Calculated properties

Q: What does r²SCAN give for a (001) slab of Co5Ni2 (space group C2/m) (16.2-Å-thick slab)?
A: The workfunction is 4.2 eV.

Q: What does HSE06 give for a (11-20) slab of Ti2ZrMoC4 (space group R3m) (7.8-Å-thick slab)?
A: The workfunction is 3.6 eV.

Task: estimate the BEEF-vdW result for the (11-20) surface of Sc3Zn2Ga (space group P-3m1) (9.3 Å film).
Answer: workfunction 4.0 eV

Task: estimate the PBEsol result for the (110) surface of VWCr2 (space group Fm-3m) (8.3 Å film).
Answer: workfunction 4.9 eV

Q: What does r²SCAN give for a (110) slab of Co4PdAl5 (space group P4/mmm) (7.9-Å-thick slab)?
A: The workfunction is 4.9 eV.

Q: What does HSE06 give for the (100) surface of D022 NbAl3 (space group I4/mmm) (7.6 Å film)?
A: The workfunction is 4.4 eV.

Q: What does HISS give for a (010) slab of Y3Sc7 (space group C2/m) (9.4-Å-thick slab)?
A: The workfunction is 2.6 eV.

Task: estimate the LDA result for a (10-10) slab of Y3CuAl5 (space group P-62m) (6.0-Å-thick slab).
Answer: workfunction 3.5 eV

Task: estimate the LDA result for a (100) slab of Sc2NiIn2Sn4 (space group Cmmm) (6.3-Å-thick slab).
Answer: workfunction 4.1 eV

Task: estimate the HSE06 result for the (100) surface of Sc2Pt5Zn (space group Pbam) (11.1 Å film).
Answer: workfunction 4.0 eV

Q: What does r²SCAN give for a (11-20) slab of Mn2IrN (space group P-6m2) (6.6-Å-thick slab) (remark: doubtful: the cells may be in different spin or electronic states, so their differences needn't come from the stated change)?
A: The workfunction is 4.2 eV.

Task: estimate the optPBE-vdW result for a (100) slab of Ti2NiAl (space group I4/mmm) (4.1-Å-thick slab).
Answer: workfunction 4.2 eV

Q: What does HSE12s give for a (100) slab of InAu5Sb2 (space group P21/m) (9.7-Å-thick slab)?
A: The workfunction is 4.6 eV.

Task: estimate the r²SCAN result for a (101) slab of Zr4NiBi2 (space group I4/mcm) (6.9-Å-thick slab).
Answer: workfunction 3.5 eV

Task: estimate the AM05 result for a (100) slab of LaAuZn2Ge (space group I4mm) (8.5-Å-thick slab).
Answer: workfunction 3.1 eV

Q: What does r²SCAN give for a (100) slab of BaGa3Al (space group I4mm) (6.8-Å-thick slab)?
A: The workfunction is 3.6 eV.

Task: estimate the PBEsol result for a (100) slab of K2CuNbSe4 (space group Fddd) (4.3-Å-thick slab) (remark: doubtful: a missing or small moment may come from starting with too little spin, or none).
Answer: workfunction 3.7 eV

Q: What does HSE06 give for a (110) slab of Ag9Cu (space group C2/m) (11.2-Å-thick slab)?
A: The workfunction is 4.0 eV.

Task: estimate the LDA result for a (100) slab of TiRh5Zn2 (space group I4/mmm) (3.9-Å-thick slab).
Answer: workfunction 4.8 eV

Q: What does r²SCAN give for the (001) surface of LaIr4Ge6 (space group I-42m) (13.4 Å film)?
A: The workfunction is 4.9 eV.

Q: What does r²SCAN give for a (001) slab of rock-salt CeO (14.8-Å-thick slab)?
A: The workfunction is 2.4 eV.

Task: estimate the MS-B86bl result for the (10-10) surface of Zr2Ni4ZnAl (space group P-3m1) (10.5 Å film).
Answer: workfunction 3.6 eV

Q: What does HSE12s give for a (110) slab of Fe2Co (space group I4/mmm) (4.0-Å-thick slab) (remark: doubtful: the cells may be in different spin or electronic states, so their differences needn't come from the stated change)?
A: The workfunction is 4.3 eV.

Task: estimate the LDA result for a (001) slab of CaMg4Ag2 (space group P42/mnm) (11.3-Å-thick slab).
Answer: workfunction 3.3 eV

Q: What does PBEsol give for a (010) slab of Fr2N2Br (space group C2/m) (9.9-Å-thick slab)?
A: The workfunction is 1.7 eV.

Task: estimate the HSE06 result for a (110) slab of FeCoNi3 (space group I4mm) (6.9-Å-thick slab) (remark: doubtful: the cells may be in different spin or electronic states, so their differences needn't come from the stated change).
Answer: workfunction 4.2 eV

Task: estimate the HLE17 result for a (110) slab of MoPAs (space group C2/m) (5.9-Å-thick slab).
Answer: workfunction 5.7 eV

Task: estimate the PBEsol result for the (10-10) surface of CoGa2Al6 (space group P-62m) (5.9 Å film).
Answer: workfunction 4.4 eV

Task: estimate the PBEsol result for a (10-10) slab of Mg6Y2Zr (space group P6/mmm) (7.7-Å-thick slab).
Answer: workfunction 3.8 eV

Task: estimate the BEEF-vdW result for a film with its surfaces parallel to the (100) planes of Lu2Ni2In (t ≈ 7 Å, outermost Lu atoms replaced with La).
Answer: workfunction 2.8 eV

Task: estimate the r2SCAN+D3(BJ)-ATM result for a (110) slab of YScAuAg (space group F-43m) (4.9-Å-thick slab).
Answer: workfunction 3.4 eV

Q: What does PBEsol give for the (11-20) surface of La2Ag2SiSn (space group P3m1) (9.3 Å film)?
A: The workfunction is 3.5 eV.